Sc₂ZrAl₅ (I4/mmm, no. 139), neutral Zr self-interstitial, 32-atom cell, from the pure elements
functional: r2SCAN
energy of formation: 2.31 eV

TaRu₂Fe (Fm3̄m, no. 225), neutral vacant Ru site, 32-atom cell, from the pure elements
functional: r2SCAN
energy of formation: 2.32 eV

Mo₃S₃SeTe₂ (Cm, no. 8), neutral Te-on-S antisite defect (site 2 of 2), 36-atom cell, from the pure elements
functional: TM
remark: doubtful: it includes the strain energy of another functional's geometry
energy of formation: 1.09 eV

Hf₃Zr₂S₆Se₄ (P3m1, no. 156), neutral vacant Hf site (next to 6 S), 45-atom cell, from the pure elements
functional: MACE-MPA-0+D3(BJ) (machine-learned potential)
energy of formation: 6.80 eV